Computed values

r2SCAN+rVV10 gives a single Co adatom on Au(111) a shortest interatomic distance to Au at the top of the lowest hopping barrier of 2.46 Å, an adatom z coordinate at the saddle point of the easiest hop, with the clean surface's topmost atom at z = 0 of 1.71 Å, a q$_{Bader}$(TS), lowest-barrier hop of 0.50 e and a size of the adatom's Hirshfeld spin moment at the activated state of the easiest hop of 2.18 μ_B.
r2SCAN+rVV10 gives Au adatom on Au(1 ML)/W(110), pseudomorphic (remark: the added element's arrangement is assumed) a shortest interatomic distance to Au at the top of the lowest hopping barrier of 2.65 Å, an adatom z coordinate at the saddle point of the easiest hop, with the clean surface's topmost atom at z = 0 of 2.18 Å, a q$_{Bader}$(TS), lowest-barrier hop of -0.15 e and a size of the adatom's Hirshfeld spin moment at the activated state of the easiest hop of 0.00 μ_B.
r2SCAN+rVV10 gives a single W adatom on one layer of pseudomorphic Au on Ru(0001) (remark: functionals disagree on its spin; the added element's arrangement is assumed) a shortest interatomic distance to Au at the top of the lowest hopping barrier of 2.68 Å, an adatom z coordinate at the saddle point of the easiest hop, with the clean surface's topmost atom at z = 0 of 2.19 Å, a q$_{Bader}$(TS), lowest-barrier hop of 0.55 e and a size of the adatom's Hirshfeld spin moment at the activated state of the easiest hop of 4.07 μ_B.